Computed values

* rhombohedral AgRhO3 (R-3): DFT (r2SCAN) Ag 4d PDOS per atom integrated over occupied states 9.6, normalized first moment of the occupied Ag 4d projected density of states about E_F -2.79 eV, Rh 4d PDOS per atom integrated over occupied states 6.9, normalized first moment of the occupied Rh 4d projected density of states about E_F -3.74 eV, O 2p PDOS per atom integrated over occupied states 4.8, normalized first moment of the occupied O 2p projected density of states about E_F -4.06 eV
* schafarzikite-type MnSb2O4: r2SCAN+U O 2p PDOS per atom integrated over occupied states 5.1, centre of gravity of the occupied O 2p states with respect to the top of the valence band -4.29 eV
* Sc3HfAl8 (R3m): DFT (r2SCAN) Sc 3d PDOS per atom integrated over occupied states 1.9, normalized first moment of the occupied Sc 3d projected density of states about E_F -1.47 eV, Hf 5d PDOS per atom integrated over occupied states 3.2, normalized first moment of the occupied Hf 5d projected density of states about E_F -1.76 eV, Al 3p PDOS per atom integrated over occupied states 2.4, normalized first moment of the occupied Al 3p projected density of states about E_F -3.54 eV
* LiVO2(TeO3) (P212121): DFT (r2SCAN) O 2p PDOS per atom integrated over occupied states 4.9, centre of gravity of the occupied O 2p states with respect to the top of the valence band -2.43 eV